DFT results

At the HISS level, LuGaAl2O6 in R3m shows a calculated band gap of 5.69 eV.
At the BEEF-vdW level, LaIrGaN in P4/nmm (on the lattice of LaPtGaN) shows a DOS within ~0.2 eV of E_F of 0.428 states/eV per atom.
According to PET-OMat-S (machine-learned potential), Sr8N4Se in F-43m has an enthalpy of formation of -0.73 eV per atom.
According to PET-OMAD-S (machine-learned potential), Hg2CdTe3 in Imm2 has an enthalpy of formation of -0.21 eV per atom.
At the r²SCAN level, HgZn3S3Se in R3m shows a calculated band gap of 1.46 eV.
According to r2SCAN+SOC, GaAlPBi in Pmm2 has a cell volume per atom of 25.7 Å³/atom.
According to r²SCAN, GaAl4PAs4 in Imm2 (P = 6 GPa) (remark: without LO-TO splitting) has a highest-frequency Γ mode without LO–TO splitting of 469 cm⁻¹.
According to PBEsol+D3(BJ), CuSnBi in F-43m (P = 3 GPa) has a cell volume per atom of 21.9 Å³/atom.
At the GGA-PBEsol level, FrLiMgTeSe in C2221 (remark: without LO-TO splitting) shows a highest-frequency Γ mode without LO–TO splitting of 373 cm⁻¹.
At the HSE level, Sn3Si2Ge in Imm2 shows a d_max from Si to its first coordination shell of 2.609 angstrom.
At the r²SCAN level, Cu2InGaTe4 in I-42m (remark: doubtful: the gap is so narrow that the bands may be inverted) shows an electron effective mass of 0.16 m_0.
According to GGA-PBEsol, PbSe (lead monoselenide) in P63/mmc (remark: doubtful: differences from other cells or methods may come from unequal k-meshes, smearings or other settings) has a lowest zone-center optical phonon frequency (negative if imaginary) of 24.68 cm⁻¹.
At the rev-vdW-DF2 level, SrYZn4 in Immm shows a cell volume per atom of 22.2 Å³/atom.
At the HSE level, Y2WMo in P4mm shows a DOS within ~0.2 eV of E_F of 0.701 states/eV per atom and a mean Fermi velocity ⟨v_F⟩ of 3.939 10⁵ m/s.
According to HSE, gallium(III) antimonide-I (under biaxial strain of +2.4% in the (111) plane, other dimensions fixed) has a calculated band gap of 0.30 eV. When unstrained GaSb (cubic, F-43m) is measured, the band gap is 0.7 eV (300 K).
At the GGA-PBEsol level, LiHfNO in P-6m2 shows an elastic stiffness coefficient c13 of 63.78 GPa, an elastic stiffness coefficient c33 of 506.5 GPa, an elastic stiffness coefficient c44 of 102.0 GPa and a Voigt-Reuss-Hill Poisson ratio ν_VRH of 0.326.